[DFT (PBEsol)] AlIn2Sb3 (Cmmm) (remark: doubtful: the cells may differ in a second way, such as a distortion that only some of them made, so their differences needn't come from the stated change): average DOS within approximately ±0.4 eV of the Fermi level = 0.547 states/eV per atom
[r2SCAN+D3(BJ)] TaHfTeSSe2 (C2/m): average DOS within approximately ±0.4 eV of the Fermi level = 0.368 states/eV per atom
[DFT (PBEsol)] Fe5B2Si (I4/mcm), at 3 GPa: average DOS within approximately ±0.4 eV of the Fermi level = 0.912 states/eV per atom, spin polarization near the Fermi level = -40.05 %, maximum atom-resolved spin moment = 1.865 μB
[r2SCAN meta-GGA] Fe2RuSr3O9 (P-3m1): average DOS within approximately ±0.4 eV of the Fermi level = 0.187 states/eV per atom, spin polarization near the Fermi level = 9.85 %, maximum atom-resolved spin moment = 3.591 μB
[optB88-vdW] Bi3Ba7N2 (I4/mmm): average DOS within approximately ±0.4 eV of the Fermi level = 0.604 states/eV per atom
[r2SCAN meta-GGA] VPtGa (Cmcm): average DOS within approximately ±0.4 eV of the Fermi level = 0.603 states/eV per atom, maximum atom-resolved spin moment = 1.774 μB
[rSCAN] Ni3CoSi4 (Pmc2_1), -4.5% biaxial strain in the (001) plane, other dimensions held: average DOS within approximately ±0.4 eV of the Fermi level = 0.243 states/eV per atom
[HSE03] Sc2W2BC2 (P1), +0.8% biaxial strain in the (001) plane: average DOS within approximately ±0.4 eV of the Fermi level = 0.356 states/eV per atom
[r2SCAN+SOC] Sb3Te4 (P6_3/m), on the lattice of Sb3Se4: average DOS within approximately ±0.4 eV of the Fermi level = 0.446 states/eV per atom
[DFT-LDA] alpha-CV2, at 5 GPa: average DOS within approximately ±0.4 eV of the Fermi level = 0.675 states/eV per atom
[DFT-LDA] AlMoNb2 (P4/mmm): average DOS within approximately ±0.4 eV of the Fermi level = 0.771 states/eV per atom
[BLYP] ScNi3Ga2 (P63/mmc), -3% uniaxial strain along [0001]: average DOS within approximately ±0.4 eV of the Fermi level = 0.508 states/eV per atom
[DFT-LDA] Al4ScLa (Pmma): average DOS within approximately ±0.4 eV of the Fermi level = 0.567 states/eV per atom
[DFT (PBEsol)] Au2GaSe3 (Cc), on the lattice of Au2GaTe3: average DOS within approximately ±0.4 eV of the Fermi level = 0.494 states/eV per atom
[DFT-LDA] SbTeSe4 (C2/m), R-3m order: average DOS within approximately ±0.4 eV of the Fermi level = 0.330 states/eV per atom
[r2SCAN meta-GGA] SnNb2Pb3O9 (P-3m1): average DOS within approximately ±0.4 eV of the Fermi level = 0.352 states/eV per atom